Simulation summary

At the rev-vdW-DF2 level, the band of the Si-C stretch of CH3 bonded to Si (mixed with the wag of SiH2 bonded to C and Ge; one mode per cell) at the reacting site after the step SiH3CH3(g) → SiH2CH3* + H* (at the two atoms of one dimer (bare Si and bare Ge)) on bare Si(001)-2×1 (slab model with a cell area of 2.4 nm²) (remark: the product may have lower forms) shows a harm. freq. of 687 cm-1. According to DFT-PBEsol, the band of the Si-N stretch of NH2 bonded to Hf and Si (mixed with the motion of the slab's own bonds; 4 modes per cell) at the reacting site after the step N-H* + Hf(OMe)4 → N-Hf(OMe)3* + MeOH on (0001) face of beta-Si₃N₄ carrying 6.0 NH₂ sites and 6.0 NH sites per nm² (slab model with a cell area of 1.5 nm²) (remark: such values missed their lab check in r2SCAN+rVV10; the product may have lower forms) has an intensity-weighted centroid of the harmonic frequencies of 805 cm-1. At the DFT-r2SCAN level, an Al-on-Si substitution adjacent to a C-on-O substitution (Al_Si–C_O) in α-quartz silica (space group P3₂21, trigonal) (charge +1, C1 symmetry, local vibrational mode: the only one, mainly a stretch of O-C) (remark: its lab check passed, but had no case like this) shows a harm. freq. of 1450 cm-1, a harmonic frequency with ¹³C substituted for ¹²C at the defect C atom of 1417 cm-1 and a ¹⁸O-labelled mode wavenumber in the harmonic approximation (label replacing one ¹⁶O at 1.29 Å from the C of the defect) of 1419 cm-1. According to RPBE at r2SCAN's lattice, Si on Hf's site next to a vacancy of Hf in monoclinic HfO2 (space group P21/c) (charge -4, C1 symmetry, local vibrational mode: the 2nd highest of 3, mainly a stretch of O-Si) (remark: its lab check passed, but had no case like this) has a harm. freq. of 1006 cm-1. According to HSE06 at r2SCAN's lattice, a Ca-on-Al substitution adjacent to the H interstitial (Ca_Al–Hᵢ) in alpha-aluminum oxide (space group R3̄c, rhombohedral) (charge +1, C1 symmetry, local vibrational mode: the 3rd highest of 3, a bend or wag of H across its bond to O) has a harm. freq. of 1024 cm-1. At the RPBE at r2SCAN's lattice level, a C-on-Si antisite adjacent to an O-on-C substitution (C_Si–O_C) in 4H-silicon carbide (4H polytype, charge +2, Cs symmetry, local vibrational mode: the highest of 2) shows a harm. freq. of 1022 cm-1.